DFT results

Compound; Space group; System; Functional; Remark; Highest occupied electronic state of the two cores, referenced to the bulk valence band edge (bulk E_g = 1.9 eV) [eV]; Lowest unoccupied level relative to the bulk VBM (over both cores, bulk band gap 1.9 eV) [eV]
boron arsenide; F-43m, No. 216; vacancy-type Frank partial dislocation, b = 1/3⟨111⟩, ξ = ⟨110⟩, SF plane (111), best core geometry from the search, dipole configuration under periodic boundary conditions, core spacing 14 Å; dielectric-dependent r²SCAN hybrid on r²SCAN geometries; the same calculation in HSE06 missed its lab check; 0.03; 1.26